First-principles data

Ti-substituted 4H-SiC (P63mc, dopant concentration 7.6×10²⁰ cm⁻³, 1.56% of Si positions), periodic neutral impurity centers of 3m symmetry, pseudo-cubic site with a first shell of 4 C, pristine r2SCAN lattice vectors, non-SOC calculation; r2SCAN meta-GGA (remark: not checked against measurements; another form is close in energy, and other methods may prefer it); first moment of the lowest Ti d conduction-band level above the VBM: 2.87 eV; bottom of the lowest-lying titanium d band within the conduction band, with respect to the VBM: 2.65 eV; top of the lowest titanium d level in the conduction band relative to the valence band maximum: 3.24 eV; occupation of the lowest Ti d level in the conduction band: 0.0 %; localization on Ti of the lowest Ti d level in the CB: 63 %